amorphous ternary oxide containing indium and zinc in a mole ratio of 1 to 5, Zn atom (bonded to 4 O; 2.79 Å from the defect) at an O vacancy holding two H (charge +2; as one H on metal and a hydroxyl; the missing O was bonded to 4 Zn; nearest metals Zn at 1.7 Å, Zn at 2.0 Å, Zn at 2.2 Å, Zn at 2.6 Å and In at 3.1 Å)
functional: r²SCAN
remark: not checked against measurements; a learned potential made the glass; includes a lasting rearrangement of the glass; without the cell's charged background, about 0.2 eV higher per unit of positive charge; with the core hole its sign may differ
initial-state chemical shift of the Zn 1s binding energy from its mean in the defect-free film: 0.06 eV
defect-induced initial-state shift in the Zn 1s binding energy of the same atom: -0.08 eV

amorphous ternary oxide containing indium and zinc in a mole ratio of 1 to 3, Zn atom (neighbours O at 1.97, 1.98 and 2.00 Å; H at 1.61 Å; nearest metal Zn at 2.82 Å; 1.61 Å from the defect) at an O vacancy holding one H (charge +1; as H on metal; the missing O was bonded to 1 In and 3 Zn; nearest metals Zn at 1.7 Å, Zn at 2.2 Å, In at 2.2 Å, Zn at 2.5 Å and Zn at 3.2 Å)
functional: r²SCAN
remark: not checked against measurements; a learned potential made the glass; without the cell's charged background, about 0.2 eV higher per unit of positive charge; with the core hole its sign may differ
initial-state chemical shift of the Zn 1s binding energy from its mean in the defect-free film: 1.08 eV
defect-induced initial-state shift in the Zn 1s binding energy of the same atom: 0.72 eV

amorphous In-Ga-Zn oxide (In:Ga:Zn = 1:2:1), Zn atom (bonded to 4 O; 2.29 Å from the defect) at an O vacancy holding two H (charge +2; as one H on metal and a hydroxyl; the missing O was bonded to 2 Ga and 1 Zn; nearest metals Ga at 1.6 Å, Zn at 2.7 Å, Ga at 2.8 Å, Ga at 2.8 Å and Ga at 3.1 Å)
functional: r²SCAN
remark: not checked against measurements; a learned potential made the glass; without the cell's charged background, about 0.2 eV higher per unit of positive charge; with the core hole its sign may differ
initial-state chemical shift of the Zn 1s binding energy from its mean in the defect-free film: 0.40 eV
defect-induced initial-state shift in the Zn 1s binding energy of the same atom: 0.44 eV

amorphous In-Ga-Zn oxide (In:Ga:Zn = 5:1:6), Zn atom (bonded to 4 O and 1 H; to 4 O without the defect; 1.79 Å from the defect) at interstitial H (charge -1; as H on metal; nearest metals Zn at 1.7 Å, Zn at 1.8 Å, Zn at 2.9 Å, Zn at 2.9 Å and In at 3.1 Å)
functional: r²SCAN
remark: not checked against measurements; a learned potential made the glass; usually not the lowest form at this charge; without the cell's charged background, about 0.2 eV higher per unit of positive charge; with the core hole its sign may differ
initial-state chemical shift of the Zn 1s binding energy from its mean in the defect-free film: 0.16 eV
defect-induced initial-state shift in the Zn 1s binding energy of the same atom: -0.23 eV

amorphous In-Ga-Zn oxide (In:Ga:Zn = 3:2:1), Zn atom (bonded to 4 O; 3.18 Å from the defect) at an O vacancy holding one H (charge +1; as H on metal; the missing O was bonded to 1 In, 1 Ga and 1 Zn; nearest metals Ga at 1.7 Å, In at 2.0 Å, Zn at 3.2 Å, Ga at 3.2 Å and In at 3.7 Å)
functional: r²SCAN
remark: not checked against measurements; a learned potential made the glass; includes a lasting rearrangement of the glass; without the cell's charged background, about 0.2 eV higher per unit of positive charge; with the core hole its sign may differ
initial-state chemical shift of the Zn 1s binding energy from its mean in the defect-free film: 0.67 eV
defect-induced initial-state shift in the Zn 1s binding energy of the same atom: 0.37 eV

amorphous In-Zn oxide (In:Zn = 1:1), Zn atom (bonded to 4 O; 2.43 Å from the defect) at interstitial H (charge -1; as a hydroxyl; nearest metals Zn at 2.4 Å, Zn at 2.5 Å, Zn at 2.6 Å, Zn at 2.8 Å and In at 3.3 Å)
functional: r²SCAN
remark: not checked against measurements; a learned potential made the glass; it may ionize in a larger cell; metals trap two of the electrons, and in HSE06 such forms are almost never as stable as charge +1; without the cell's charged background, about 0.2 eV higher per unit of positive charge; with the core hole its sign may differ
initial-state chemical shift of the Zn 1s binding energy from its mean in the defect-free film: 0.13 eV
defect-induced initial-state shift in the Zn 1s binding energy of the same atom: 0.10 eV

amorphous ternary oxide containing gallium and zinc in a mole ratio of 5 to 1, Zn atom (bonded to 4 O; 2.34 Å from the defect) at interstitial H (charge +1; as a hydroxyl; nearest metals Ga at 2.3 Å, Zn at 2.3 Å, Ga at 2.7 Å, Ga at 3.0 Å and Ga at 3.6 Å)
functional: r²SCAN
remark: not checked against measurements; a learned potential made the glass; without the cell's charged background, about 0.2 eV higher per unit of positive charge; with the core hole its sign may differ
initial-state chemical shift of the Zn 1s binding energy from its mean in the defect-free film: 0.24 eV
defect-induced initial-state shift in the Zn 1s binding energy of the same atom: -0.02 eV

amorphous ternary oxide containing indium and zinc in a mole ratio of 5 to 1, Zn atom (neighbours O at 1.94, 2.04, 2.11 and 2.43 Å; H at 1.75 Å; nearest metal In at 3.07 Å; 1.75 Å from the defect) at an O vacancy with one H 3.4 Å away (charge -1; as H on metal; the missing O was bonded to 3 In and 1 Zn; the metals nearest to the vacant site are In at 1.7 Å, In at 2.0 Å, In at 2.4 Å, In at 2.5 Å and Zn at 3.7 Å)
functional: r²SCAN
remark: not checked against measurements; a learned potential made the glass; the structure isn't a minimum in HSE06; it may ionize in a larger cell; metals trap two of the electrons, and in HSE06 such forms are almost never as stable as charge +1; without the cell's charged background, about 0.2 eV higher per unit of positive charge; with the core hole its sign may differ
initial-state chemical shift of the Zn 1s binding energy from its mean in the defect-free film: 0.74 eV
defect-induced initial-state shift in the Zn 1s binding energy of the same atom: 0.44 eV

amorphous indium gallium zinc oxide with an atomic ratio of In:Ga:Zn = 2:1:2, Zn atom (neighbours O at 1.94, 1.98, 2.04 and 2.18 Å; nearest metal In at 3.04 Å; 2.11 Å from the defect) at an O vacancy (charge +2; the missing O was bonded to 2 In, 1 Ga and 1 Zn; nearest metals Ga at 1.6 Å, Zn at 2.1 Å, In at 2.6 Å, In at 2.8 Å and Zn at 3.4 Å)
functional: r²SCAN
remark: not checked against measurements; a learned potential made the glass; without the cell's charged background, about 0.2 eV higher per unit of positive charge; with the core hole its sign may differ
initial-state chemical shift of the Zn 1s binding energy from its mean in the defect-free film: 0.46 eV
defect-induced initial-state shift in the Zn 1s binding energy of the same atom: 0.68 eV

amorphous ternary oxide containing gallium and zinc in a mole ratio of 1 to 5, Zn atom (bonded to 3 O; to 4 O without the defect; 2.44 Å from the defect) at an O vacancy (charge 0; the missing O was bonded to 1 Ga and 3 Zn; nearest metals Zn at 1.6 Å, Ga at 1.6 Å, Zn at 2.4 Å, Zn at 2.4 Å and Ga at 3.2 Å)
functional: r²SCAN
remark: not checked against measurements; a learned potential made the glass; with the core hole its sign may differ
initial-state chemical shift of the Zn 1s binding energy from its mean in the defect-free film: 0.49 eV
defect-induced initial-state shift in the Zn 1s binding energy of the same atom: 0.72 eV

amorphous ternary oxide containing indium and zinc in a mole ratio of 2 to 1, Zn atom (neighbours O at 1.96, 2.00 and 2.03 Å; H at 1.64 Å; nearest metal Zn at 2.92 Å; 1.64 Å from the defect) at two interstitial H from a split H2 (charge 0; as one H on metal and a hydroxyl; the metals nearest to either H are Zn at 1.6 Å, Zn at 1.7 Å, In at 2.6 Å, Zn at 2.6 Å and In at 2.6 Å)
functional: r²SCAN
remark: not checked against measurements; a learned potential made the glass; with the core hole its sign may differ
initial-state chemical shift of the Zn 1s binding energy from its mean in the defect-free film: 0.61 eV
defect-induced initial-state shift in the Zn 1s binding energy of the same atom: 0.08 eV

amorphous In-Zn oxide (In:Zn = 1:2), Zn atom (bonded to 4 O; 3.30 Å from the defect) at an O vacancy holding two H (charge +2; as one H on metal and a hydroxyl; the missing O was bonded to 1 In and 3 Zn; nearest metals Zn at 1.7 Å, In at 1.9 Å, Zn at 2.2 Å, Zn at 2.7 Å and In at 3.3 Å)
functional: r²SCAN
remark: not checked against measurements; a learned potential made the glass; without the cell's charged background, about 0.2 eV higher per unit of positive charge; with the core hole its sign may differ
initial-state chemical shift of the Zn 1s binding energy from its mean in the defect-free film: -0.10 eV
defect-induced initial-state shift in the Zn 1s binding energy of the same atom: 0.23 eV

amorphous ternary oxide containing gallium and zinc in a mole ratio of 1 to 2, Zn atom (bonded to 4 O; 3.78 Å from the defect) at an O vacancy (charge 0; the missing O was bonded to 2 Ga and 2 Zn; nearest metals Ga at 1.5 Å, Zn at 1.5 Å, Ga at 1.9 Å, Zn at 2.9 Å and Ga at 3.5 Å)
functional: r²SCAN
remark: not checked against measurements; a learned potential made the glass; with the core hole its sign may differ
initial-state chemical shift of the Zn 1s binding energy from its mean in the defect-free film: -0.34 eV
defect-induced initial-state shift in the Zn 1s binding energy of the same atom: -0.03 eV

amorphous In-Ga-Zn oxide (In:Ga:Zn = 3:1:2), Zn atom (neighbours O at 2.00, 2.03, 2.07, 2.08 and 2.08 Å; nearest metal Zn at 2.95 Å; 2.66 Å from the defect) at interstitial H (charge +1; as a hydroxyl; nearest metals Zn at 2.4 Å, Zn at 2.5 Å, Zn at 2.7 Å, Zn at 2.8 Å and Ga at 3.1 Å)
functional: r²SCAN
remark: not checked against measurements; a learned potential made the glass; without the cell's charged background, about 0.2 eV higher per unit of positive charge; with the core hole its sign may differ
initial-state chemical shift of the Zn 1s binding energy from its mean in the defect-free film: -0.24 eV
defect-induced initial-state shift in the Zn 1s binding energy of the same atom: -0.38 eV

amorphous In-Ga-Zn oxide (In:Ga:Zn = 1:1:4), Zn atom (bonded to 3 O; 3.96 Å from the defect) at interstitial H (charge -1; as a hydroxyl; nearest metals Zn at 2.5 Å, In at 2.6 Å, Zn at 2.9 Å, In at 2.9 Å and Zn at 3.4 Å)
functional: r²SCAN
remark: not checked against measurements; a learned potential made the glass; metals trap two of the electrons, and in HSE06 such forms are almost never as stable as charge +1; includes a lasting rearrangement of the glass; without the cell's charged background, about 0.2 eV higher per unit of positive charge; with the core hole its sign may differ
initial-state chemical shift of the Zn 1s binding energy from its mean in the defect-free film: 0.61 eV
defect-induced initial-state shift in the Zn 1s binding energy of the same atom: 0.17 eV

amorphous ternary oxide containing gallium and zinc in a mole ratio of 2 to 1, Zn atom (bonded to 4 O; 3.49 Å from the defect) at an O vacancy (charge 0; the missing O was bonded to 2 Ga and 1 Zn; nearest metals Ga at 1.5 Å, Ga at 1.5 Å, Zn at 2.3 Å, Ga at 2.9 Å and Ga at 3.3 Å)
functional: r²SCAN
remark: not checked against measurements; a learned potential made the glass; with the core hole its sign may differ
initial-state chemical shift of the Zn 1s binding energy from its mean in the defect-free film: -0.15 eV
defect-induced initial-state shift in the Zn 1s binding energy of the same atom: 0.11 eV

low-density amorphous InGaZnO4 (5.24 g/cm³), Zn atom (bonded to 4 O; 3.41 Å from the defect) at interstitial H (charge +1; as a hydroxyl; nearest metals Zn at 2.5 Å, Zn at 2.6 Å, Ga at 3.3 Å, Zn at 3.4 Å and In at 3.4 Å)
functional: r²SCAN
remark: not checked against measurements; a learned potential made the glass; includes a lasting rearrangement of the glass; without the cell's charged background, about 0.2 eV higher per unit of positive charge; with the core hole its sign may differ
initial-state chemical shift of the Zn 1s binding energy from its mean in the defect-free film: -0.10 eV
defect-induced initial-state shift in the Zn 1s binding energy of the same atom: 0.01 eV

amorphous ternary oxide containing gallium and zinc in a mole ratio of 1 to 1, Zn atom (bonded to 4 O; 2.44 Å from the defect) at an O vacancy (charge +2; the missing O was bonded to 1 Ga and 3 Zn; nearest metals Ga at 2.1 Å, Zn at 2.2 Å, Zn at 2.3 Å, Zn at 2.4 Å and Zn at 3.7 Å)
functional: r²SCAN
remark: not checked against measurements; a learned potential made the glass; without the cell's charged background, about 0.2 eV higher per unit of positive charge; with the core hole its sign may differ
initial-state chemical shift of the Zn 1s binding energy from its mean in the defect-free film: 1.17 eV
defect-induced initial-state shift in the Zn 1s binding energy of the same atom: 1.03 eV

amorphous indium gallium zinc oxide with an atomic ratio of In:Ga:Zn = 1:1:2, Zn atom (bonded to 3 O; to 4 O without the defect; 2.51 Å from the defect) at an O vacancy holding one H (charge +1; as H on metal; the missing O was bonded to 1 Ga and 2 Zn; nearest metals Ga at 1.9 Å, Zn at 1.9 Å, Zn at 2.5 Å, Ga at 3.3 Å and Zn at 3.4 Å)
functional: r²SCAN
remark: not checked against measurements; a learned potential made the glass; without the cell's charged background, about 0.2 eV higher per unit of positive charge; with the core hole its sign may differ
initial-state chemical shift of the Zn 1s binding energy from its mean in the defect-free film: 1.44 eV
defect-induced initial-state shift in the Zn 1s binding energy of the same atom: 1.40 eV

amorphous indium gallium zinc oxide with an atomic ratio of In:Ga:Zn = 1:4:1, Zn atom (bonded to 4 O; to 5 O without the defect; 3.86 Å from the defect) at an O vacancy (charge +2; the missing O was bonded to 3 Ga; nearest metals Ga at 2.3 Å, Ga at 2.3 Å, Ga at 2.9 Å, Zn at 3.0 Å and Ga at 3.0 Å)
functional: r²SCAN
remark: not checked against measurements; a learned potential made the glass; includes a lasting rearrangement of the glass; without the cell's charged background, about 0.2 eV higher per unit of positive charge; with the core hole its sign may differ
initial-state chemical shift of the Zn 1s binding energy from its mean in the defect-free film: 0.24 eV
defect-induced initial-state shift in the Zn 1s binding energy of the same atom: 0.28 eV

amorphous indium gallium zinc oxide with an atomic ratio of In:Ga:Zn = 1:3:6, Zn atom (bonded to 4 O; 3.72 Å from the defect) at an O vacancy (charge 0; the missing O was bonded to 1 Ga and 3 Zn; nearest metals Ga at 1.6 Å, Zn at 1.7 Å, Zn at 1.8 Å, Zn at 2.7 Å and Zn at 3.0 Å)
functional: r²SCAN
remark: not checked against measurements; a learned potential made the glass; with the core hole its sign may differ
initial-state chemical shift of the Zn 1s binding energy from its mean in the defect-free film: -0.38 eV
defect-induced initial-state shift in the Zn 1s binding energy of the same atom: 0.01 eV

amorphous indium gallium zinc oxide with an atomic ratio of In:Ga:Zn = 2:1:1, Zn atom (bonded to 4 O; 3.01 Å from the defect) at interstitial H (charge -1; as H on metal; nearest metals In at 1.8 Å, In at 1.9 Å, Zn at 2.7 Å, Zn at 3.0 Å and In at 3.2 Å)
functional: r²SCAN
remark: not checked against measurements; a learned potential made the glass; usually not the lowest form at this charge; without the cell's charged background, about 0.2 eV higher per unit of positive charge; with the core hole its sign may differ
initial-state chemical shift of the Zn 1s binding energy from its mean in the defect-free film: 0.23 eV
defect-induced initial-state shift in the Zn 1s binding energy of the same atom: 0.07 eV

amorphous indium gallium zinc oxide with an atomic ratio of In:Ga:Zn = 2:1:3, Zn atom (bonded to 5 O; 3.32 Å from the defect) at two interstitial H from a split H2 (charge 0; as one H on metal and a hydroxyl; the metals nearest to either H are Zn at 1.7 Å, Zn at 1.8 Å, Zn at 2.2 Å, In at 2.6 Å and In at 2.8 Å)
functional: r²SCAN
remark: not checked against measurements; a learned potential made the glass; with the core hole its sign may differ
initial-state chemical shift of the Zn 1s binding energy from its mean in the defect-free film: -0.77 eV
defect-induced initial-state shift in the Zn 1s binding energy of the same atom: 0.06 eV